{"formula": "InPdCoHf", "sg": "F-43m", "case": "Ni incorporated on the Pd sublattice, substitution level 1/8", "xc": "PET-OMat-S (machine-learned potential)", "substitution energy [eV]": 0.4}
{"formula": "delafossite CoPdO2", "case": "Au incorporated on the Co sublattice, substitution level 1/7", "xc": "PBEsol", "substitution energy [eV]": 5.2}
{"formula": "K2AcBiSe4", "sg": "P2/m", "case": "Sr substituting for Ac, 1 in 4", "xc": "r2SCAN", "substitution energy [eV]": 2.2}
{"formula": "Ge3S2Se", "sg": "P21/m", "case": "Cl incorporated on the S sublattice (site 2 of 2), substitution level 1/8", "xc": "rVV10", "substitution energy [eV]": 0.1}
{"formula": "TaLaBa2O6", "sg": "R-3", "case": "Bi incorporated on the Ba sublattice, substitution level 1/6", "xc": "PET-OMat-S (machine-learned potential)", "substitution energy [eV]": 5.5}
{"formula": "calcium wolframate (CaWO4)", "sg": "I41/a", "case": "Sc incorporated on the W sublattice, substitution level 1/8", "xc": "PBEsol", "substitution energy [eV]": 5.1}
{"formula": "Ca2Pt3CuAs4", "sg": "C222", "case": "Pb substituting for As (site 2 of 3), 1 in 12", "xc": "PBEsol", "substitution energy [eV]": 1.1}
{"formula": "GaTi3C", "sg": "C2/m", "case": "Ta incorporated on the Ti sublattice (next to 1 C), substitution level 1/18", "xc": "r2SCAN", "substitution energy [eV]": 0.3}